{"formula": "NiAu7Zn4", "sg": "P-1", "xc": "r2SCAN", "states at the Fermi level [per eV per atom]": 0.28}
{"formula": "CeMg12", "sg": "I4/mmm", "xc": "r2SCAN", "states at the Fermi level [per eV per atom]": 0.40}
{"formula": "Sc2ZnB2", "sg": "Cmmm", "xc": "r2SCAN", "states at the Fermi level [per eV per atom]": 0.47}
{"formula": "La12MgCu5", "sg": "Immm", "xc": "r2SCAN", "states at the Fermi level [per eV per atom]": 1.25}
{"formula": "Sc2Mg3Al3", "sg": "P-6m2", "xc": "r2SCAN", "states at the Fermi level [per eV per atom]": 0.57}
{"formula": "Y2CuZn3", "sg": "Pmm2", "xc": "r2SCAN", "states at the Fermi level [per eV per atom]": 0.72}
{"formula": "TaNbMoRh", "sg": "P4mm", "xc": "r2SCAN", "states at the Fermi level [per eV per atom]": 0.74}
{"formula": "HfMnFeAl", "sg": "F-43m", "xc": "r2SCAN", "states at the Fermi level [per eV per atom]": 0.29}
{"formula": "LaMgPtAu", "sg": "R3m", "xc": "r2SCAN", "states at the Fermi level [per eV per atom]": 0.42}
{"formula": "La2Pt4Ge3As", "sg": "P-4m2", "xc": "r2SCAN", "states at the Fermi level [per eV per atom]": 0.61}
{"formula": "Mg4Zn3Sn", "sg": "P4/mmm", "xc": "r2SCAN", "states at the Fermi level [per eV per atom]": 0.34}
{"formula": "ScNiRhIr", "sg": "Pmmm", "xc": "r2SCAN", "states at the Fermi level [per eV per atom]": 0.91}